Calculated properties

- a-Si3N4, reaction Si-N + H2 → Si-H + H-N of one molecule with one Si-N bond, for cleavage of one 1.66 Å bond chosen for its low transition- and final-state energies, with attack on Si bound to 4 N and the leaving N bridging 2 Si at 113°: PBE0-D3(BJ) on r2SCAN+rVV10 geometries (remark: a learned potential made the glass) calculated supercell bandgap at the Γ point prior to insertion of the molecule 4.89 eV, calculated reactant-state energy gap of the cell at the Gamma point (molecule alongside) 4.83 eV
- bare Ru(0001) versus amorphous Si3N4 with 4.3 NH2 and 4.3 NH per nm², initial uptake of bis(2,4-dimethylpentadienyl)ruthenium after the inhibitor acetylacetone (enol) (100 Pa; a layer with a one-molecule gap in each cell wherever it stays), precursor at 10 Pa: transition-state theory on rev-vdW-DF2//r2SCAN+rVV10 (no better than guessing on published processes) (remark: this method missed its lab check on sticking probabilities; first steps on ideal surfaces, not a film's selectivity; one patch of a glass that a learned potential made; the slab has a lower form; this approach missed its lab check on selectivity; uptake on Ru(0001) may be too high) log10 of the Ru(0001)/Si3N4 uptake rate ratio at 150 °C 9.6, log10 of the Ru(0001)/Si3N4 uptake rate ratio at 250 °C 6.3, log10 of the Ru(0001)/Si3N4 uptake rate ratio at 350 °C 4.8
- silicon-doped Hf0.5Zr0.5O2 in the polar Pca2_1 phase, Si on 6.25% of cation sites, biaxially strained (-1%) (111) film, single Hf15Zr15Si2O64 SQS, coherent polarization reversal, O-crossing path through Pbcm (cation planes traversed): LDA (remark: the same calculation in r2SCAN+rVV10 missed its lab check; real films switch at far lower fields) forward-switching intrinsic Ec, from the steepest gradient of the energy–polarization path 19.0 MV/cm, Ec (intrinsic, max. path slope, backward) 22.3 MV/cm
- N(CH3)2 adsorbed on Al/Ni-terminated NiAl(110), cell cross-section 0.94 nm^2: rev-vdW-DF2 (remark: the surface itself rearranges; at best metastable in rev-vdW-DF2; a forced packing, past saturation) WF at 7.5 per nm² 3.54 eV, mean Bader partial charge summed over each adsorbate, at 7.5 adsorbates per square nanometer -0.77 e
- amorphous indium gallium zinc oxide with an atomic ratio of In:Ga:Zn = 1:4:1, nearest metal to an H on metal at an O vacancy holding one H (charge +1): r2SCAN ΔSCF (remark: not checked against measurements; a learned potential made the glass) Ga 2p binding energy shift scatter (1σ, 5 sites where the selected atom is Ga) 0.40 eV
- O⁻ formation from gaseous SiO(OH)2 by electron-induced ion-pair dissociation, leaving Si(OH)2⁺: CCSD(T)//ωB97X-D3(BJ) (remark: not checked against measurements) thermodynamic threshold energy at 0 K 13.46 eV
- α-cristobalite SiO2(101) with 4.9 Si-H per nm², recoil ejection of H from the surface, H knocked outward at 0° to the surface normal, no atom higher, 1 H-Si bond to the substrate, 1.63 nm² supercell at 0 K: HSE06 on r2SCAN geometries (remark: not checked against measurements) energy to remove a neutral H atom to infinity without relaxation 4.26 eV
- bimolecular gas-phase exchange TaCl5 + Zn(C2H5)2 → Ta(C2H5)Cl4 + Zn(C2H5)Cl: ωB97X-D3(BJ) new Ta–C bond length in the first product 2.13 Å, Mayer bond order of the new Ta-C bond in the first product 1.06, Hirshfeld partial charge on the Ta atom of the first product 0.62 e, interatomic distance R(Zn-Cl) of the newly created bond in the second product 2.11 Å, MBO(Zn–Cl) for the new bond in the second product 1.02, Zn Hirshfeld charge (product 2) 0.50 e